First-principles data

Compound; Symmetry; Theory; Compression modulus [GPa]
CaRhAg; Imma; r2SCAN; 97
Mn2NdSi2; I4/mmm, #139; r2SCAN; 92
ThTaN3; Pm-3m; r2SCAN; 259
RhS3Sn; P2_1/m, #11; r2SCAN+rVV10; 49
ordered Ba0.25Sr0.75CoO3; P1, #1; r2SCAN+U; 88
B4Co3Ni; Pm, #6; r2SCAN; 313
AlHfMn4; F-43m, #216; r2SCAN; 84
Hf3Cu2; I4/mmm; r2SCAN; 125